Computed values

NaAuHfO3 [C2/m] / r²SCAN / energy of formation: -2.3 eV per atom
MoAu₃P₂ [Cmc2₁] / r²SCAN+rVV10 / energy of formation: -0.1 eV per atom
Ba₂WS₅ [Pnma] / r²SCAN+rVV10 / energy of formation: -1.6 eV per atom
BaMo₂O₆ [P1̄], spin-unpolarized / r²SCAN / energy of formation: -2.5 eV per atom